Calculated properties

Q: What does GW (G₀W₀@PBEsol) give for ZrGe₂Si₃N₈ (Cc)?
A: The calculated smallest direct gap is 4.409 eV.